Relaxed structures from a DFT study of Li on Al's site next to a vacancy of N in AlN (P63mc)

They can include metastable forms, forms that only their symmetry keeps from distorting, and reference structures, such as a clean host or a free molecule. Many lattices were held, and may come from another functional. Learned potentials proposed many of the starting structures, and made any amorphous part.

A supercell with the defect (79 Al, 1 Li and 79 N atoms, charge +1), relaxed in r2SCAN:
159
Lattice="-12.4285 0 0 6.2142 -5.3817 9.9579 -1.5536 13.4542 0" pbc="T T T"
Al -9.315 1.806 0.013
Al -6.221 1.781 0.002
Al -10.863 4.488 0.007
Al -7.782 4.479 0.016
Al -12.422 7.175 0.01
Al -6.236 7.203 0.004
Al -10.823 9.872 0.001
Al -9.309 12.552 0.001
Al -3.143 12.57 0.005
Al -3.128 6.795 0.132
Li -4.903 10.012 0.096
Al -1.237 10.078 0.134
N -10.881 -0.905 1.891
N -7.77 -0.904 1.9
N -4.659 -0.895 1.903
N -1.547 -0.887 1.906
N -9.323 1.8 1.936
N -6.213 1.793 1.903
N -3.107 1.8 1.897
N -0.001 1.797 1.894
N -10.869 4.485 1.927
N -7.778 4.478 1.94
N -4.658 4.494 1.893
N -1.557 4.496 1.884
N -9.323 7.183 1.893
N -6.213 7.169 1.904
N -3.102 7.172 1.905
N -0.006 7.181 1.895
N -10.885 9.864 1.894
N -7.768 9.864 1.9
N -1.549 9.865 1.907
N -4.641 9.858 2.022
Al -10.89 0.891 2.481
Al -7.755 0.884 2.48
Al -4.655 0.888 2.487
Al -1.56 0.899 2.488
Al -9.325 3.588 2.526
Al -6.206 3.579 2.482
Al -3.108 3.584 2.488
Al -0.01 3.582 2.476
Al -10.868 6.294 2.477
Al -7.768 6.297 2.478
Al -4.694 6.278 2.521
Al -1.529 6.272 2.521
Al -9.31 8.977 2.488
Al -6.192 8.982 2.481
Al -3.134 8.986 2.511
Al 0.019 8.956 2.524
Al -4.658 11.641 2.482
Al -10.873 11.66 2.492
Al -7.756 11.654 2.483
Al -1.573 11.692 2.522
N -9.324 -1.792 4.392
N -6.209 -1.795 4.39
N -3.104 -1.776 4.402
N -0.006 -1.8 4.402
N -7.751 0.882 4.382
N -4.658 0.9 4.391
N -1.555 0.9 4.386
N 1.535 0.877 4.376
N -6.192 3.584 4.381
N -3.107 3.588 4.383
N -0.025 3.584 4.364
N -7.765 6.302 4.377
N -4.657 6.28 4.403
N -1.552 6.278 4.394
N 1.544 6.309 4.366
N -9.326 8.978 4.385
N -6.223 8.968 4.401
N -3.083 8.955 4.406
N 0 8.978 4.399
N -9.327 3.59 4.536
Al -9.325 1.703 4.916
Al -7.693 4.534 4.917
Al 1.461 4.542 4.927
Al -4.657 9.873 4.946
Al -7.757 -0.916 4.976
Al -4.655 -0.897 4.977
Al -1.563 -0.891 4.988
Al 1.545 -0.914 4.987
Al -6.202 1.787 4.973
Al -3.105 1.792 4.981
Al -0.013 1.792 4.976
Al -4.643 4.485 4.985
Al -1.566 4.483 4.987
Al -9.325 7.192 4.975
Al -6.21 7.197 4.985
Al -3.101 7.178 5.002
Al -0.007 7.19 4.996
Al -7.765 9.866 4.978
Al -1.556 9.863 5.003
Al 1.557 9.868 4.989
N 3.103 1.77 6.85
Al 3.087 3.599 6.776
N -7.75 4.499 6.85
N 1.518 4.508 6.835
N -6.216 -3.586 6.88
N -3.102 -3.585 6.868
N 0 -3.588 6.894
N 3.107 -3.589 6.884
N -7.769 -0.897 6.882
N -4.661 -0.892 6.883
N -1.553 -0.893 6.886
N 1.55 -0.9 6.885
N -6.219 1.797 6.881
N -3.106 1.795 6.883
N 0.003 1.791 6.863
N -4.663 4.483 6.882
N -1.557 4.489 6.867
N -9.318 7.176 6.861
N -6.214 7.176 6.886
N -3.108 7.173 6.893
N -0.006 7.179 6.872
Al -7.764 0.894 7.444
Al -6.211 3.587 7.448
Al -6.206 -1.796 7.461
Al -3.105 -1.795 7.464
Al -0.011 -1.798 7.473
Al 3.105 -1.8 7.466
Al -4.654 0.895 7.469
Al -1.55 0.898 7.479
Al 1.533 0.895 7.451
Al -3.095 3.589 7.47
Al -0.009 3.584 7.505
Al -7.777 6.298 7.45
Al -4.659 6.28 7.469
Al -1.547 6.275 7.479
Al 1.552 6.293 7.508
Al -6.207 8.982 7.455
Al -3.113 8.971 7.473
Al -0.001 8.964 7.482
Al 3.108 8.967 7.473
N -0.085 3.521 9.33
N 1.567 6.394 9.332
N -4.65 -4.461 9.366
N -1.565 -4.487 9.38
N 1.542 -4.466 9.375
N 4.678 -4.462 9.37
N -6.197 -1.787 9.368
N -3.11 -1.794 9.376
N -0.024 -1.804 9.377
N 3.105 -1.786 9.37
N -4.669 0.902 9.376
N -1.56 0.871 9.381
N 1.534 0.873 9.355
N 4.662 0.899 9.354
N -6.22 3.588 9.357
N -3.116 3.584 9.364
N -7.759 6.311 9.355
N -4.668 6.277 9.373
N -1.553 6.278 9.373
Al 4.682 -0.944 9.95
Al -1.527 4.47 9.95
Al -6.21 -3.583 9.954
Al 3.106 -3.599 9.955
Al 1.52 -0.949 9.955
Al -3.098 1.796 9.952
Al -6.185 7.23 9.952
Al 0.022 7.172 9.952
